Task: estimate the r²SCAN+rVV10 with HSE06's edges result for Ca2HfGeO6 [Cmc21].
Answer: electron injection barrier Φ_e from the aluminum (001) electrode (r2SCAN+rVV10, band edges from HSE06) 1.86 eV and p-type Schottky barrier height with Al(001) (r2SCAN+rVV10, HSE06 band edges) 3.52 eV